Calculated properties

At the harmonic transition-state theory on optB88-vdW//rev-vdW-DF2 level, the dissociation of adsorbed SiClN(CH3)2 into adsorbed SiN(CH3)2 and Cl on the Ni/Si-terminated NiSi(111) surface (remark: the same calculation in rev-vdW-DF2 missed its lab check on barriers) shows a log10 of the reverse rate constant in s⁻¹ at 300 °C, per site at unit coverages of 4.3.
According to transition-state theory on r2SCAN+rVV10, the reaction H* + H* → H2(g) (recombinative desorption) at neighbouring atoms of two dimers in one row (Si-H and Si-H) on otherwise clean Si(001)-2×1, calculated in a cell of four dimers (surface cell area 1.18 nm²) (remark: this method missed its lab check on barriers; a bare dimer is flat rather than buckled in some state; a state with two lone dangling bonds may have a lower, spin-polarized form; an unconfirmed saddle) has a log10(k/s⁻¹) at 400 °C of -2.3, a log10(k/s⁻¹) at 600 °C of 1.5, a log10(k/s⁻¹) at 800 °C of 4.0 and a log10(k/s⁻¹) at 1000 °C of 5.6.
At the HSE level, the As_{O} defect in α-Al2O3 [R-3c] (remark: the host's gap may be too narrow; not checked against measurements) shows an E(3+/+) - E_VBM of 3.49 eV, an E_CBM - E(3+/+) of 4.62 eV, an E(+/0) - E_VBM of 3.82 eV, an E_CBM - E(+/0) of 4.29 eV, an E(0/-) - E_VBM of 4.62 eV and an E_CBM - E(0/-) of 3.49 eV.
According to HSE06+rVV10 on r2SCAN+rVV10 geometries, one Ga atom on defect-free freestanding single-layer 1T-PtS2 (remark: not checked against measurements) has a barrier to cross the sheet from its most stable binding site of 3.54 eV.
According to r2SCAN+rVV10, an N atom (in C12H29N3Ta; bonded to 2 C and Ta, and to Ti of the surface) of reacted Ta(NtBu)(NEt2)3 (split into C12H29N3Ta (on Si and Ti) and C4H10N (on Si and Ti)) on clean C54 TiSi2(001) surface (0.64 nm⁻² coverage) (remark: the thin slab distorts; the surface is metastable, as it has a lower form; other products may be lower) has a bonded N–C distance of 1.49 Å, a bonded N–Ta distance of 2.19 Å, a d(N–Ti_surf) of 2.16 Å and a height z (z = 0 at the top heavy atom of the adsorbate-free surface) of 2.3 Å.
According to collision-limit rate theory on ωB97M-V//ωB97X-D3(BJ), the gas-phase ligand-exchange reaction TiCl4 + AlH(CH3)2 → TiHCl3 + Al(CH3)2Cl (remark: not checked against measurements; no saddle was found, and the real rate may be far lower) has an upper limit to log₁₀ k at 100 °C (high-pressure limit, k in cm³ molecule⁻¹ s⁻¹) of -9.5, an upper limit to log₁₀ k at 200 °C (high-pressure limit, k in cm³ molecule⁻¹ s⁻¹) of -9.4, an upper limit to log₁₀ k at 300 °C (high-pressure limit, k in cm³ molecule⁻¹ s⁻¹) of -9.4 and an upper limit to log₁₀ k at 400 °C (high-pressure limit, k in cm³ molecule⁻¹ s⁻¹) of -9.4.
According to rev-vdW-DF2, O2 on Ir(111) in the presence of preadsorbed acac (1.9 ligands/nm²) (1.61 nm² cell, acac: acetylacetonate) (remark: this method missed its lab check on clean surfaces; an adsorbed state may be short-lived; the clean surface's cell may differ in width) has an adsorption energy relative to that on the clean surface (positive = destabilized) of -0.29 eV.
According to rev-vdW-DF2//r2SCAN+rVV10, the reaction ZnCl2(THF)* + 2 H* (on O) → Zn vacancy holding 2 H + ZnCl2(THF)(g) at a top Zn atom (originally bonded to 3 O) on bare wurtzite ZnO(10-10) (1.34 nm² cell) (remark: not checked against measurements; a state may be metastable) has an etch product desorption energy of 2.72 eV.
At the r²SCAN level, ZrB2 [P6/mmm] (AlB2 structure, sheared on the (0001) plane in the [2-1-10] direction, all other stresses zero) shows a shear stress (true) at 21% applied shear strain of 40.0 GPa.
According to GGA-PBEsol, monolayer NbOBr2 in the NbOI2 structure (biaxial strain of +4%, optimized from a polar starting geometry) (remark: the same calculation in r2SCAN+rVV10 missed its lab check) has a polar displacement of the metals along the metal-oxygen chain axis of 0.226 Å.
According to scalar-relativistic Hartree-Fock, a pair of neutral Cd and I atoms in vacuum (for the lowest-energy unrestricted determinant found) (remark: unlike r2SCAN's) has a twice the total spin projection (2S_z) at 0.6 Å of 7.
According to CCSD(T)//PBE0-D3(BJ), the gas-phase reaction AlH2(CH3O) → AlH3 + HCHO (remark: the same calculation in ωB97M-V missed its lab check on main-group barriers; the saddle lies below the separated products) has a ΔH‡(298 K), single step of 186.3 kJ/mol.
At the r2SCAN+rVV10 with its own Born charges and ε∞ level, TiO2 (anatase, 8 f.u. cell, 1 Sn in place of Ti) ((101) film at -2% biaxial strain, space group Cm, the ideal anatase cell's axes, single domain at 0 K and fixed strain) (remark: this method missed its lab check) shows a zero-frequency relative permittivity along a of 50.6, an ε_b(0) of 35.3 and a static dielectric tensor component ε_cc of 19.4.
According to HSE06 on r2SCAN geometries, a Zn atom (bonded to 5 O; 3.87 Å from the defect) at interstitial H (charge -1; as a hydroxyl; nearest metals Zn at 2.4 Å, Zn at 2.4 Å, Zn at 2.6 Å, Zn at 2.6 Å and Zn at 3.3 Å) in gallium zinc oxide (amorphous, 1 Ga per 5 Zn) (remark: such values missed their lab check; a learned potential made the glass; it may ionize in a larger cell; metals trap two of the electrons, and in HSE06 such forms are almost never as stable as charge +1; includes a lasting rearrangement of the glass) has a ⁶⁷Zn NMR quadrupolar coupling parameter C_Q of 28.7 MHz.
At the HSE level, polar orthorhombic (Pca21) ZrO2 with Ni on 6.25% of the cation sites and compensating vacancies on 3.12% of the O sites (stress-free, one quasi-random Zr30Ni2O62 cell) (remark: not checked against measurements) shows a mean optical dielectric constant of 4.60.
At the r2SCAN+rVV10//rev-vdW-DF2 level, the reaction Mo((CH3)3CN)2Cl* → Mo((CH3)3CN)Cl* + (CH3)3CN* on Mo(110) (remark: this method puts whole depositions too far uphill) shows a ΔE of reaction with adsorbates at infinite separation of -1.22 eV.
According to optB88-vdW//r2SCAN+rVV10, the reaction Ru(tmm)(CO)3 → C7H5O3Ru* + H* (by C-H scission; Ru(tmm)(CO)3 = tricarbonyl(trimethylenemethane)ruthenium) at a full inhibitor layer of pivalic acid (bound by tBuCOOH → C5H9O2* + ½ H2; 3.8 per nm²) on bare Ru(0001) (1.57 nm² cell) (remark: not checked against measurements; the inhibitors move aside, over an unknown barrier; the top may be a constrained point on the way into the layer) has a transition-state energy relative to the separated reactants of 1.14 eV and a transition-state energy difference between the inhibited and uninhibited surfaces (inhibited − uninhibited, each at its best site) of 3.86 eV.
According to HISS, H at an interstitial site near the interface between (1-100)-oriented 4H-SiC and its SiO2 overlayer (d = 0.9 Å from interface 1 into a-SiO2, bonding: 1 O (q = +1), 1 O (q = -1)) (remark: one site in one model; the H stays a proton, with its electrons on the stack's own atoms; the same calculation in HSE06 missed its lab check) has a defect level (+1/-1) above E_V of 4H-SiC of 2.02 eV.
According to HSE06 on r2SCAN geometries, titanium on a silicon site at a coherent twin boundary (CTB) on (111) in SiC [F-43m] (rotational twin, charge state 0) (remark: not checked against measurements) has a segregation energy at the site closest to the fault plane (negative = bound) of 0.005 eV and a segregation energy at the lowest-energy site near the fault (negative = bound) of -0.078 eV.
At the PBEsol + Landauer transport level, substitutional Co on the Ru site at the Σ5(310)[001] symmetric tilt grain boundary of CsCl-type RuAl (number of solute atoms per unit GB area = 3.55 nm⁻²) (remark: the same calculation in r2SCAN missed its lab check on pure metals' clean boundaries; what a magnetic solute adds depends strongly on the functional; may not be converged) shows an added area-specific resistance vs. the undoped boundary of -0.17 fΩ m², an AR of 2.08 fΩ m², a mean probability of electron backscattering at the interface of 73.2 % and an areal Landauer conductance of 0.3523 ×10¹⁵ S/m².
At the r2SCAN + Landauer transport level, NiAl (CsCl structure) Σ3 (112)[1-10] STGB containing Ru substituted for Ni (number of solute atoms per unit GB area = 1.24 nm⁻²) (remark: this method missed its lab check on pure metals' clean boundaries; may not be converged) shows an added area-specific resistance vs. the undoped boundary of 0.1 fΩ m², an AR of 0.391 fΩ m², a mean probability of electron backscattering at the interface of 29.0 % and an areal Landauer conductance of 0.7430 ×10¹⁵ S/m².
At the r2SCAN + T-matrix and Boltzmann transport level, the Pd_{Ge} defect in zinc-blende GeSi (ordered structure, neutral charge state, defect concentration 1×10²⁰ cm⁻³) (remark: this method missed its lab check; rough, as its electronic state depends on the k-points; the real, disordered material conducts heat much less well; rough, as an atom is too loosely held to be harmonic) shows a 300 K lattice thermal conductivity with phonon MFPs boundary-limited to 20 nm of 7.06 W m⁻¹ K⁻¹, a 300 K lattice thermal conductivity with phonon MFPs boundary-limited to 100 nm of 12.8 W m⁻¹ K⁻¹ and a 300 K lattice thermal conductivity with phonon MFPs boundary-limited to 1000 nm of 17.5 W m⁻¹ K⁻¹.
At the DD-RSH-CAM level, Ru on Zr's site in ZrO2 [P42/nmc] shows a zero-phonon line for hole capture in charge state -1 of 3.58 eV, a lattice relaxation energy for hole capture by the -1 charge state of 1.02 eV, an average phonon energy for hole capture in charge state -1 of 66 meV, a Huang–Rhys factor (lower bound) for hole capture in the -1 charge state of 15.4, a classical activation barrier to radiationless hole capture at a centre of charge -1 of 1.61 eV and a PL peak position for radiative hole capture by the -1 charge state of 2.56 eV.
According to ωB97M-V//r2SCAN+rVV10, N2 adsorbed on a free monolayer of MoS2, with one top S in 16 missing (coverage 0.72 per nm², intact) (remark: not checked against measurements) has an energy of adsorption, negative when adsorption is favorable of -0.17 eV.